{"formula": "CaCoSb2", "case": "(101) film, about 8 Å thick (on the ordered crystal's own axes), with Bi for the outermost Sb", "xc": "DFT-r2SCAN", "net spin moment [μB/atom]": 0.3}
{"formula": "MnK2I5(100)", "sg": "No. 107", "case": "4.2 Å slab", "xc": "TM", "net spin moment [μB/atom]": 0.5}
{"formula": "Al3Mn2Si2(010)", "sg": "No. 8", "case": "4.5 Å slab", "xc": "DFT-PBEsol", "remark": "doubtful", "net spin moment [μB/atom]": 0.4}
{"formula": "cerium gallate", "sg": "No. 62", "xc": "DFT-PBEsol", "net spin moment [μB/atom]": 0.2}
{"formula": "TiPt2", "case": "(010) film, about 8 Å thick, with Ag for the outermost Pt", "xc": "DFT-r2SCAN", "net spin moment [μB/atom]": 0.3}
{"formula": "Fe4SiGe3", "sg": "No. 146", "xc": "DFT-r2SCAN", "net spin moment [μB/atom]": 0.8}
{"formula": "HgGd(110)", "sg": "No. 221", "case": "15.7 Å slab", "xc": "DFT-r2SCAN", "net spin moment [μB/atom]": 3.9}
{"formula": "CoNi2InSb", "sg": "P-6m2", "case": "(11-20) surface, 8.2 Å film", "xc": "optB88-vdW", "net spin moment [μB/atom]": 0.2}
{"formula": "IrNi4", "sg": "I4/m", "case": "(101) surface, 9.0 Å film", "xc": "DFT-r2SCAN", "net spin moment [μB/atom]": 0.8}
{"formula": "W2Co3Pt4", "sg": "C2/m", "case": "(100) surface, 12.1 Å film", "xc": "HSEsol", "net spin moment [μB/atom]": 0.5}
{"formula": "Zn2Fe(001)", "sg": "No. 63", "case": "4.2 Å slab", "xc": "DFT-HSE06", "net spin moment [μB/atom]": 1.0}
{"formula": "MnCo4", "sg": "I4/m", "case": "(100) surface, 8.2 Å film", "xc": "DFT-HSE06", "net spin moment [μB/atom]": 2.3}
{"formula": "W2Fe3V3Zr4", "sg": "No. 166", "xc": "DFT-r2SCAN", "net spin moment [μB/atom]": 0.4}
{"formula": "Cr4W2GeSi", "sg": "No. 123", "xc": "DFT-r2SCAN", "net spin moment [μB/atom]": 0.5}
{"formula": "Sn2Fe4U", "sg": "No. 136", "xc": "DFT (LDA)", "remark": "doubtful", "net spin moment [μB/atom]": 0.8}
{"formula": "Ni2Fe2CoPd2", "sg": "Pm", "xc": "DFT-HSE06", "net spin moment [μB/atom]": 1.5}